Simulation summary

ScPbIO6 (space group P312)
functional: PBEsol
εs: 18.3

BaAlGa3O7 (space group P63)
functional: PBEsol
εs: 11.3

YAgSe2 (space group P-3m1)
functional: PBEsol
remark: doubtful
εs: 23.9

Ba4Sr2N3H3 (space group C2/m)
functional: PBEsol
εs: 20.0

vacancy-ordered double perovskite Rb2SnCl6
functional: PBEsol
εs: 7.8

AgAuAl2O4 (space group P-6m2)
functional: PBEsol
εs: 11.8

CsRbLi2Mo2O8 (space group P3)
functional: PBEsol
εs: 7.0

BaSn3O4 (space group P-62c)
functional: r2SCAN+D3(BJ)
εs: 12.8

PdPtF8 (space group Imm2)
functional: PBEsol
remark: doubtful
εs: 7.2

Cd2Al3InO8 (space group R-3m)
functional: PBEsol
εs: 10.4

CaGa2SnO6 (space group R-3)
functional: PBEsol
εs: 10.9

InGaAl6N8 (space group P3m1)
functional: PBEsol
remark: doubtful
εs: 9.5

Ba2SrMg3O6 (space group C2)
functional: PBEsol
εs: 12.8

InGaAl2B2P6 (space group P1)
functional: PBEsol
remark: doubtful
εs: 12.2

RbK2TeH (space group P4/mmm)
functional: PBEsol
εs: 12.0

KHfO3 (space group C2/m)
functional: PBEsol
εs: 11.7